r²SCAN+rVV10 gives ordered Cs0.5K0.5Si (space group I41/acd) an enthalpy of formation of -0.1 eV atom⁻¹.
r²SCAN+rVV10 gives Ag15 In1 S16 Se8 Sn7 Tc1 (space group P1) an enthalpy of formation of -0.3 eV atom⁻¹.
DFT (r2SCAN) gives Al2 B3 Cd1 (space group P-3m1) an enthalpy of formation of 0.0 eV atom⁻¹.
DFT (r2SCAN) predicts that Ag3 Al2 Cu2 Ni1 (space group P4/nmm) has an enthalpy of formation of -0.2 eV atom⁻¹.
DFT (r2SCAN) gives Cu1 N32 Ni15 Th16 (space group I4/m) an enthalpy of formation of -1.1 eV atom⁻¹.
r²SCAN+rVV10 predicts that Se4 Sn5 (space group P21/c) has an enthalpy of formation of -0.3 eV atom⁻¹.
DFT (r2SCAN) gives NdPtSb (space group P63mc) an enthalpy of formation of -1.3 eV atom⁻¹.
DFT (r2SCAN) gives TaNb11Si11B (space group Imm2) an enthalpy of formation of -0.6 eV atom⁻¹.
DFT-PBEsol predicts that Ba1 Cs2 Ga4 O32 Sb8 Zn4 (space group P-4) has an enthalpy of formation of -1.7 eV atom⁻¹.
DFT (LDA) gives TiNb4S9 (space group P63/mmc) an enthalpy of formation of -1.2 eV atom⁻¹.
r²SCAN+rVV10 predicts that Al2 As3 In2 Li1 Se2 (space group I-4m2) has an enthalpy of formation of -0.7 eV atom⁻¹.
DFT (r2SCAN) gives Ag1 Pt1 W1 (space group R-3m) an enthalpy of formation of 0.0 eV atom⁻¹.
DFT (r2SCAN) predicts that Tl2TeO4 (space group P42/mbc) has an enthalpy of formation of -1.0 eV atom⁻¹.
DFT (r2SCAN) gives Ni2Sn4Te (space group P-3m1) an enthalpy of formation of -0.1 eV atom⁻¹.
r²SCAN+rVV10 gives Gd1 Hg8 P15 (space group P3m1) an enthalpy of formation of 0.0 eV atom⁻¹.
DFT (r2SCAN) gives Cd1 Cu2 Se3 Si1 Te1 (space group Cm) an enthalpy of formation of -0.4 eV atom⁻¹.